Simulation summary

Compound	Space group	System	Functional	Longitudinal modulus M passed to AMSET [GPa]
CaInBr₃	No. 63	-	strained cells' stresses (r²SCAN)	31
Ce3Pt3Sb4	I-43d	-	strained cells' stresses (r²SCAN+rVV10)	177
SrGa₂N₂	No. 166	-	strained cells' stresses (r²SCAN)	237
SrZnPF	No. 129	-	strained cells' stresses (r²SCAN)	117
SrSn3S4	Pm	-	strained cells' stresses (r²SCAN+rVV10)	75
InAlSb₂	No. 122	temperature: 900, bands: hse06, carriers: holes, doping: 19	strained cells' stresses (r²SCAN+rVV10)	88
Ba₃As₂P	No. 189	-	strained cells' stresses (r²SCAN+rVV10)	64
Cd₃Se₂S	No. 9	-	strained cells' stresses (r²SCAN)	75